Computed values

* CsTlO (space group C2/m): r2SCAN+rVV10 effective mass of electrons at an angle of 19° to the crystallographic c axis 0.32 m0, electron effective mass along the b axis 0.45 m0, conduction-band effective mass 19° off the bc-plane normal 0.54 m0
* Rb2LaPaTe4 (space group P2/m): r2SCAN+rVV10 Vzz at the La nucleus 1.68 ×10²¹ V/m², EFG asymmetry parameter η at the La site 0.63, La quadrupolar coupling magnitude 8.39 MHz, highest-frequency La NQR line 1.72 MHz
* LaRh2Sn (space group Pmmn): r²SCAN worst-axis ρ0λ 85.1 ×10⁻¹⁶ Ω m²
* Rb2LaDyS4 (space group P2/m): r2SCAN+rVV10 ΔE(VB1–VB2) 0.00 eV
* Na2PbUTe4 (space group P2/m): r2SCAN+rVV10 shifted to the HSE06 gap long-wavelength refractive index 2.84, ε_inf 8.05, refractive index at 589 nm 3.53, Δn (long-wavelength limit) 0.287, birefringence at a wavelength of 589 nm 1.244, energy at which direct absorption first reaches 1 per micrometre 1.79 eV
* C18H17N3OS (space group P-1): r2SCAN+rVV10 closest H–N contact distance 1.03 Å, closest C–H contact distance 1.08 Å, closest C–O contact distance 1.23 Å, closest C–N contact distance 1.31 Å, shortest C–C bond length 1.39 Å, closest C–S contact distance 1.72 Å
* CsCl-type TmCd (space group Pm-3m): r²SCAN heat of formation -0.38 eV per atom
* ScRhIn (space group Pnma): r²SCAN Vzz at the In nucleus -15.4 ×10²¹ V/m², EFG asymmetry parameter η at the In site 0.05, In quadrupolar coupling magnitude 287 MHz, highest-frequency In NQR line 47.8 MHz
* CoIrTe6 (space group R-3): r²SCAN atomic volume 24.3 Å3/atom
* La2Mg6Ge3 (space group P-62m): r²SCAN G 42.5 GPa, modulus of elasticity 102 GPa, Poisson's ratio 0.20, crystal density 4.13 g/cm3, bulk modulus 55.8 GPa, Ranganathan–Ostoja-Starzewski anisotropy index 0.03
* La5Co2Al3 (space group Cmcm): r²SCAN avg. Bader charge (La) 0.92 e, avg. Bader charge (Co) -1.89 e, avg. Bader charge (Al) -0.28 e
* Pa2PuS6 (space group C2/m): r2SCAN+rVV10 avg. Bader charge (Pa) 2.30 e, avg. Bader charge (Pu) 1.84 e, avg. Bader charge (S) -1.07 e
* CaCo2Mn4O12 (space group C2): r2SCAN+U+rVV10 conduction-band effective mass 2° off the bc-plane normal 1.7 m0, electron effective mass along the b axis 1.9 m0, effective mass of electrons at an angle of 2° to the crystallographic c axis 4.1 m0
* Th(C2O4)2·2H2O (space group C2/c): r2SCAN+rVV10 avg. Bader charge (Th) 2.97 e, avg. Bader charge (H) 0.64 e, avg. Bader charge (C) 1.75 e, avg. Bader charge (O) -1.26 e
* Ba3Si4P6 (space group P2_1/m): r²SCAN mean Bader basin volume V_Bader of Ba 26.7 Å^3, mean Bader basin volume V_Bader of Si 12.2 Å^3, mean Bader basin volume V_Bader of P 31.3 Å^3
* CaYCuZn (space group P4mm): r²SCAN heat of formation -0.22 eV per atom
* BaMnF5 (space group C2/c): r2SCAN+U ΔE_hull 31 meV per atom, crystal density 4.74 g/cm3
* C18H15BrNO3P (space group P-1): r2SCAN+rVV10 carbon 2p occupation number per atom 2.8, mean energy of the filled carbon 2p states measured from the valence band edge -4.68 eV, hydrogen 1s occupation number per atom 0.7, mean energy of the filled hydrogen 1s states measured from the valence band edge -5.86 eV, phosphorus 3p occupation number per atom 1.2, mean energy of the filled phosphorus 3p states measured from the valence band edge -7.21 eV
* Zr3Cu (space group P4/mmm): r²SCAN width of the energy range where the principal components of Re ε differ in sign 0.00 eV, average interband dielectric loss factor ε″ over the 800–2500 nm band 55
* Ir5Pt4 (space group I4/mmm): r²SCAN stiffness coefficient c11 521 GPa, stiffness coefficient c12 203 GPa, stiffness coefficient c13 241 GPa, stiffness coefficient c33 492 GPa, stiffness coefficient c44 149 GPa, stiffness coefficient c66 118 GPa
* TlIn3F10 (space group Pmma): r²SCAN mean Bader basin volume V_Bader of Tl 29.8 Å^3, mean Bader basin volume V_Bader of In 10.8 Å^3, mean Bader basin volume V_Bader of F 14.4 Å^3
* MgCdZn2Te4 (space group I-42m): r2SCAN+rVV10 shifted to the HSE06 gap long-wavelength refractive index 2.59, ε_inf 6.73, refractive index at 589 nm 2.86, Δn (long-wavelength limit) 0.002, birefringence at a wavelength of 589 nm 0.011, energy at which direct absorption first reaches 1 per micrometre 2.29 eV
* BaNi2In (space group P6_3/mmc): r²SCAN indium 5p occupation number per atom 2.8, centroid of the occupied In 5p PDOS (EF = 0) -2.47 eV
* Rb3NpO4(OH)2·H2O (space group P2_1/c): r²SCAN stiffness coefficient c11 37.7 GPa, stiffness coefficient c12 16.2 GPa, stiffness coefficient c13 21.9 GPa, stiffness coefficient c22 46.5 GPa, stiffness coefficient c23 25.7 GPa, stiffness coefficient c33 50.8 GPa